Calculated properties

[r²SCAN+rVV10] o-HfO2 (Pca2₁, polar), epitaxially strained to the (001) plane of the polar phase at 0% biaxial strain, in its own lowest-energy orientation: average effective coordination number of Hf = 6.8, d_mean(Hf), bond length = 2.132 Å, average effective coordination number of O = 3.4, d_mean(O), bond length = 2.131 Å